optPBE-vdW run on Co5Pd3 [R3m], no spin (remark: doubtful: it includes the strain energy of another functional's geometry) finished: relative energy (reference: run with ferromagnetic initial moments) = 326.1 meV per Co atom
r2SCAN meta-GGA run on RbCoBiCl6 [P312, No. 149], no spin finished: relative energy (reference: run with ferromagnetic initial moments) = 1195 meV per Co atom